{"compound": "Cs2NaLaCl6", "space_group": "C2/m", "method": "HSE", "calculated Eg (direct) [eV]": 6.55, "calculated electronic band gap Eg with SOC included [eV]": 6.49}
{"compound": "Al2SnO(BO3)2", "space_group": "R32", "method": "HSE", "calculated Eg (direct) [eV]": 5.18, "calculated electronic band gap Eg with SOC included [eV]": 5.00, "calculated smallest direct gap including spin–orbit coupling (SOC) [eV]": 5.13}
{"compound": "C27H18Br2", "space_group": "C2", "method": "HSE", "calculated Eg (direct) [eV]": 4.05, "calculated electronic band gap Eg with SOC included [eV]": 4.05}
{"compound": "thallium ruthenium chloride (TlRuCl6)", "space_group": "R-3m", "method": "HSE", "calculated Eg (direct) [eV]": 1.50}
{"compound": "lanthanum niobium vanadium oxide (LaNbVO6)", "space_group": "C2", "method": "HSE", "calculated Eg (direct) [eV]": 3.07}
{"compound": "Li3PuSe3", "space_group": "R-3", "method": "HSE", "calculated Eg (direct) [eV]": 2.61}
{"compound": "strontium lead selenide (Sr3PbSe4)", "space_group": "Pmmm", "method": "HSE", "calculated Eg (direct) [eV]": 2.62, "calculated electronic band gap Eg with SOC included [eV]": 1.98, "calculated smallest direct gap including spin–orbit coupling (SOC) [eV]": 1.98}
{"compound": "BaCsAsSe4", "space_group": "P21/m", "method": "HSE", "calculated Eg (direct) [eV]": 1.79, "calculated electronic band gap Eg with SOC included [eV]": 1.79}
{"compound": "Sr3SiAs4", "space_group": "Pnma", "method": "HSE", "calculated Eg (direct) [eV]": 1.70, "calculated electronic band gap Eg with SOC included [eV]": 1.69}
{"compound": "In2Rb2Sb2O", "space_group": "C2/m", "method": "HSE", "calculated Eg (direct) [eV]": 1.24, "calculated electronic band gap Eg with SOC included [eV]": 0.99, "calculated smallest direct gap including spin–orbit coupling (SOC) [eV]": 1.15}
{"compound": "NiSnF6·6H2O", "space_group": "R-3", "method": "HSE", "calculated Eg (direct) [eV]": 5.45, "calculated electronic band gap Eg with SOC included [eV]": 5.33}
{"compound": "rubidium cadmium scandium sulfide (RbCdScS3)", "space_group": "P21/m", "method": "HSE", "calculated Eg (direct) [eV]": 3.20, "calculated electronic band gap Eg with SOC included [eV]": 3.19}
{"compound": "calcium cadmium fluoride (CaCdF4)", "space_group": "P4/mmm", "method": "HSE", "calculated Eg (direct) [eV]": 6.60, "calculated electronic band gap Eg with SOC included [eV]": 6.37}
{"compound": "C13H7F4N", "space_group": "P21", "method": "HSE", "calculated Eg (direct) [eV]": 3.57, "calculated electronic band gap Eg with SOC included [eV]": 3.04}
{"compound": "rubidium gold selenide (RbAuSe2)", "space_group": "Cmcm", "method": "HSE", "calculated Eg (direct) [eV]": 1.81, "calculated electronic band gap Eg with SOC included [eV]": 1.61, "calculated smallest direct gap including spin–orbit coupling (SOC) [eV]": 1.81}
{"compound": "barium phosphide (BaP)", "space_group": "C2/m", "method": "r2SCAN+rVV10", "calculated Eg (direct) [eV]": 0.08}